Simulation summary

Ca6BiO8 (space group Fm-3m) was studied in HSE06, where its theoretical VBM–CBM gap equals 0.00 eV.

Cd3TeSe2 (space group Imm2) was studied in HSE06, where its theoretical VBM–CBM gap equals 1.35 eV.

NaBaTaTcO6 (space group F-43m) was studied in HSE06, where its theoretical VBM–CBM gap equals 1.61 eV.

Cu3Al20Sb21 (space group P3) was studied in HSE06, where its theoretical VBM–CBM gap equals 1.38 eV.

Within r2SCAN+rVV10, Nb2SeS2 (space group P6322) is found to have a theoretical VBM–CBM gap of 0.32 eV.

SrV4O9 (space group P4/n) was studied in r2SCAN+U, where its theoretical VBM–CBM gap equals 2.34 eV.

Within HSE06, gallium(III) telluride (Ga2Te3) (space group Imm2) is found to have a theoretical VBM–CBM gap of 0.95 eV. Measurements on Ga2Te3 (defect zincblende, F-43m) find a band gap of 1.35 eV.

Within r2SCAN+rVV10, InHfSbS5 (space group Cm) is found to have a theoretical VBM–CBM gap of 1.06 eV.

CsK4BaMg8Ga8(NO)F48·2H2O (space group P1) was studied in HSE06, where its theoretical VBM–CBM gap equals 3.78 eV.

Cr2NiIn (space group P4mm) was studied in r²SCAN, where its theoretical VBM–CBM gap equals 0.00 eV.

Within HSE06, LiSrLa5Mo2Tc3O18 (space group P1) is found to have a theoretical VBM–CBM gap of 1.72 eV.

KNaRuO4 (space group Pna21) was studied in r²SCAN, where its theoretical VBM–CBM gap equals 1.28 eV.